DFT results

Task: estimate the r2SCAN meta-GGA result for GaN in the P63mc structure containing 6.1×10²⁰ silicon impurities per cubic centimeter on 1.39% of the gallium lattice positions (neutral dopants arranged periodically, cell fixed to the undoped r2SCAN cell) (remark: not checked against measurements).
Answer: SOC correction to EF − EC in a rigid-band model of the pristine host at equal electron density 0.000 eV

Q: What does optB88-vdW//rev-vdW-DF2 give for the conversion of adsorbed CH2CHCCH and adsorbed oxygen into adsorbed CHCHCCH and adsorbed OH on Mo(110) (remark: the same calculation in rev-vdW-DF2 missed its lab check)?
A: The activation energy relative to the separately adsorbed reactants is 1.47 eV.

Task: estimate the HSE06 hybrid DFT result for substitutional Cl at the O site in amorphous InGaZnO4 quenched at 270 K/ps (substituting for O that had bonds to Ga (1.84 Å), Zn (2.05 and 2.18 Å) and In (2.14 Å), n-type limit (EF at CBM), ½Cl2 and ½O2 reservoirs) (remark: a learned potential made the glass; not checked against measurements; one site in one model).
Answer: formation energy in charge state +1 2.64 eV and formation energy in charge state -1 3.53 eV

Q: What does HSE06 on r2SCAN geometries give for an In atom (bonded to 5 O; 3.78 Å from the defect) at an O vacancy holding one H (charge +1; as H on metal; the missing O was bonded to 2 In and 2 Zn; nearest metals In at 2.1 Å, Zn at 2.2 Å, In at 2.5 Å, Zn at 2.7 Å and Zn at 2.7 Å) in a-In-Zn-O (cation ratio In:Zn = 1:3) (remark: such values missed their lab check, which had only other elements; a learned potential made the glass)?
A: The ¹¹⁵In nuclear quadrupole coupling constant (C_Q) is 302 MHz.

Q: What does r2SCAN+rVV10 give for zincblende AlN with 8.33% of the cations replaced by Zn and 8.33% of the anions by O (σ = 0, single SQS configuration, Al44Zn4N44O4)?
A: The Al effective coordination number is 4.0, the mean bond distance of Al to its bonded neighbours is 1.884 Å, the Zn effective coordination number is 3.8, the mean bond distance of Zn to its bonded neighbours is 2.001 Å, the O effective coordination number is 3.5 and the mean bond distance of O to its bonded neighbours is 1.904 Å.

Task: estimate the r2SCAN with semicore states result for an O atom (bonded to 1 In, 1 Ga and 1 Zn at 1.81 to 2.10 Å) in amorphous oxide with a metal composition of In:Ga:Zn = 1:1:2 (defect-free, melt-quenched sample 1) (remark: such values missed their lab check; a learned potential made the glass).
Answer: C_Q(¹⁷O) 5.40 MHz

Q: What does harmonic transition-state theory on optB88-vdW//rev-vdW-DF2 give for BI2(ads) → BI(ads) + I(ads) on the Cu(111) surface (remark: the same calculation in rev-vdW-DF2 missed its lab check on barriers; no saddle, as the path falls straight to the products)?
A: The log10(k1/s⁻¹), forward step, T = 200 °C is 12.1, the log10(k1/s⁻¹), forward step, T = 300 °C is 12.1, the log10(k1/s⁻¹), forward step, T = 400 °C is 12.1 and the 300 °C reverse rate constant per site at unit coverages, log10(k/s⁻¹) is 6.8.

Task: estimate the HSE06 + Boltzmann transport with a constant mean free path result for monoclinic zirconium tritelluride in P2_1/m (relaxed using the r2SCAN functional, b the shortest axis and c the longest) (remark: the same calculation in r2SCAN missed its lab check; without dispersion, so weakly bound layers or chains may lie too far apart; a component's sign depends on the scattering that is assumed; so anisotropic that a polycrystal's value can lie far from the mean; numerically unsure, as it hardly conducts in one direction).
Answer: ordinary RH at 295 K (low-field limit, directional average, negative if electron-like) -42.6 ×10⁻¹⁰ m³/C

Q: What does ωB97M-V//ωB97X-D3(BJ) give for the gas-phase reaction of Cu(dmap)2 with atomic hydrogen to give Cu(CH3N(CH2)CH2CH(CH3)O)(dmap) and H2 (dmap: 1-dimethylamino-2-propoxide) (remark: spin-contaminated)?
A: The κ_Eckart (highest TS, 100 °C) is 1.1, the κ_Eckart (highest TS, 200 °C) is 1.1, the κ_Eckart (highest TS, 300 °C) is 1 and the κ_Eckart (highest TS, 400 °C) is 1.

Q: What does r2SCAN + Boltzmann transport with a constant relaxation time give for LuZn2 in Imma (r2SCAN structure, axes a < b < c) (remark: this method missed its lab check on Hall coefficients for a constant mean free path)?
A: The low-field ordinary Hall constant at 295 K for a field applied along the a direction (positive if hole-like) is -1.14 ×10⁻¹⁰ m³/C, the ordinary RH (B ∥ b, B → 0, 295 K) is 6.06 ×10⁻¹⁰ m³/C, the initial slope dρ_H/dB of the ordinary Hall resistivity at 295 K for B ∥ c (negative if electron-like) is 1.24 ×10⁻¹⁰ m³/C and the ordinary RH at 295 K (low-field limit, directional average, negative if electron-like) is 2.05 ×10⁻¹⁰ m³/C.

Task: estimate the r2SCAN+rVV10//rev-vdW-DF2 result for loss of one H atom from adsorbed SiH2Cl to the surface, forming SiHCl* and H*, on Si-terminated WSi2(112) in the tetragonal phase (remark: the same calculation in rev-vdW-DF2 missed its lab check).
Answer: energy barrier for the surface reaction from the adsorbed initial state 0.57 eV

Q: What does RPBE//r2SCAN+rVV10 give for the removal of one surface atom as MoO3(g) on structure obtained from a monolayer of MoS2 by exchanging 5.7 S/nm² for 2 O apiece (simulation cell with a 1.40 nm² cross-section parallel to the surface) (remark: not checked against measurements; a rebuilt layer, which a real surface needn't reach; an upper bound)?
A: The minimum removal energy over the sites sampled, any ligands coming from the surface is 3.87 eV.

Q: What does ωB97M-V/SMD//B3LYP-D4 with 12 explicit outer waters give for the aqueous acid–base equilibrium [Nb(C4H4O6)(OH)3(H2O)] ⇌ [NbO(C4H4O6)(OH)2]⁻ + H⁺ + H2O (ligand, in any protonation state: L-tartrate) (remark: this method missed its lab check; the method's mean absolute error on like measurements is 1.6 log units)?
A: The −log₁₀ Ka (T = 25 °C) is 3.1 and the standard free energy of reaction (ΔG°_r, 25 °C) is 18.0 kJ/mol.

Task: estimate the PBE0-D3(BJ) result for the gas-phase reaction Ir(acac)3 → Ir(acac)2(CH3) + CH3C(O)CHCO (acac: acetylacetonate) (remark: the same calculation in ωB97M-V missed its lab check on main-group barriers; a bond opens before this saddle, over an unknown barrier).
Answer: activation enthalpy ΔH‡ at 298 K, one step 364.6 kJ/mol and ΔS‡(298 K, 1 bar), single step 22 J/(mol K)

Q: What does HSE06 ΔSCF on r2SCAN+rVV10 geometries give for a surface Al atom (bonded to 5 O and F; 3.2 Å below the surface's top heavy atom; one of 10 alike) of fluorinated α-Al2O3(1-102), with 8.2 terminal F and 8.2 bridging F per nm² (remark: its lab check passed, but had no case like this; the surface is metastable, as it has a lower form)?
A: The binding energy offset of the aluminum 2p3/2 photoemission peak from the substrate's own peak is 0.31 eV.

Task: estimate the r2SCAN (VASP) result for Al-site In at the (111) ISF in cubic aluminium in Fm-3m (remark: not checked against measurements).
Answer: segregation energy at the site closest to the fault plane (negative = bound) -0.041 eV